Computed values

MgCdSe2 (Pna21) / r2SCAN+U, scaled to measurement / r²SCAN+U emission energy E_em of Mn²⁺: 2.28 eV
scheelite-type SrZnF4 / r2SCAN+U, scaled to measurement / r²SCAN+U emission energy E_em of Mn²⁺: 2.14 eV
CaSbS2Br (C2/m) / r2SCAN+U, scaled to measurement / r²SCAN+U emission energy E_em of Mn²⁺: 1.87 eV
CaGeO3 (I41/a) / r2SCAN+U, scaled to measurement / r²SCAN+U emission energy E_em of Mn²⁺: 1.96 eV
Mg2Sn3O8 (P63mc) / r2SCAN+U, scaled to measurement / r²SCAN+U emission energy E_em of Mn²⁺: 2.14 eV
CaZn2F6 (Pbcn), ion: Mn2+ / r2SCAN+U, scaled to measurement / r²SCAN+U emission energy E_em of Mn²⁺: 2.251 eV
BaCaAlO3Cl (P4/nmm), ion: Mn2+, site: Ca / r2SCAN+U, scaled to measurement / r²SCAN+U emission energy E_em of Mn²⁺: 1.621 eV
MgCdSeS (P3m1) / r2SCAN+U, scaled to measurement / r²SCAN+U emission energy E_em of Mn²⁺: 2.37 eV
ZnBeO2 (Pna21) / r2SCAN+U, scaled to measurement / r²SCAN+U emission energy E_em of Mn²⁺: 2.27 eV
ZnWO4 (P2/c) / r2SCAN+U, scaled to measurement / r²SCAN+U emission energy E_em of Mn²⁺: 1.74 eV
TlCaI3 (Cmcm) / r2SCAN+U, scaled to measurement / r²SCAN+U emission energy E_em of Mn²⁺: 2.04 eV
Ba2SrWO6 (C2/m) / r2SCAN+U, scaled to measurement / r²SCAN+U emission energy E_em of Mn²⁺: 1.97 eV
TlCa2Cl5 (Cmcm) / r2SCAN+U, scaled to measurement / r²SCAN+U emission energy E_em of Mn²⁺: 1.93 eV
Mg2OS (Pmmn) / r2SCAN+U, scaled to measurement / r²SCAN+U emission energy E_em of Mn²⁺: 1.82 eV
Na2MgAlF7 (Imma) / r2SCAN+U, scaled to measurement / r²SCAN+U emission energy E_em of Mn²⁺: 2.01 eV
CaSbF5 (Cc) / r2SCAN+U, scaled to measurement / r²SCAN+U emission energy E_em of Mn²⁺: 2.07 eV
MgZr(BO3)2 (R-3) / r2SCAN+U, scaled to measurement / r²SCAN+U emission energy E_em of Mn²⁺: 1.92 eV
Mg2Ge3O8 (C2/m) / r2SCAN+U, scaled to measurement / r²SCAN+U emission energy E_em of Mn²⁺: 1.78 eV
titanite-type CaAlTaO5 / r2SCAN+U, scaled to measurement / r²SCAN+U emission energy E_em of Mn²⁺: 2.04 eV
Ca2Sn3O8 (C2/m) / r2SCAN+U, scaled to measurement / r²SCAN+U emission energy E_em of Mn²⁺: 2.04 eV
MgGa2SiN4 (Pmn21) / r2SCAN+U, scaled to measurement / r²SCAN+U emission energy E_em of Mn²⁺: 2.19 eV
double perovskite La2ZnPtO6 / r2SCAN+U, scaled to measurement / r²SCAN+U emission energy E_em of Mn²⁺: 1.66 eV
L-Mg2NF / r2SCAN+U, scaled to measurement / r²SCAN+U emission energy E_em of Mn²⁺: 1.83 eV
LiBa3Zn4ScSi4TeO20 (C2) / r2SCAN+U, scaled to measurement / r²SCAN+U emission energy E_em of Mn²⁺: 2.15 eV